DFT-PBE predicts that Nd2MgO2Se2 (P42/nmc) has a mass per unit volume of 5.57 g cm⁻³ and a signed distance to the hull of all other phases (positive above) of 50 meV per atom.
DFT-PBE predicts that KBiP2Se6 (P2_1) has a formation energy from the elements of -0.41 eV atom⁻¹.